Calculated properties

Compound; System; Functional; Remark; Energy of the transition state relative to the neutral passivated site alone and a free H atom [eV]; Energy of the final state relative to the neutral passivated site alone and a free H atom [eV]
As dangling bond (backed by two Ga and one As) near the interface of Al2O3 on As-terminated GaAs(001); 1.6 Å into the GaAs from interface 2, the lower As-terminated (001) face of GaAs against Al2O3, total charge 0, reaction: As• + H2 → As-H + H; RPBE; "one path at one site in one model; the bonds that change differ from those named; the released atom ends up bonded, not free; not checked against measurements"; -1.87; -1.94